## Li2Mg4O5 (P-3m1)
an optimally tuned hybrid (PBE-based) results
calculated energy difference ΔEg between the smallest direct and fundamental band gaps using the optimally tuned (OT) hybrid: 0.00 eV
tuned short-range Hartree–Fock exchange fraction: 35.8 %
spread of the WF selected for tuning: 0.87 Å²

## LiAlSi (P4/nmm), type: half-Heusler
PBEsol results
energy difference (half-Heusler minus reference structure): -65 meV per atom

## InAlO2 (I-42d)
an optimally tuned hybrid with spin-orbit coupling results
calculated electronic band gap: 2.58 eV

## BaPaP2 (R-3m)
r²SCAN results
density: 6.42 g/cm^3
formation energy with respect to competing phases: 18 meV per atom
cohesive energy (E_coh): 5.18 eV per atom
electronic DOS g(EF): 0.69 per eV per atom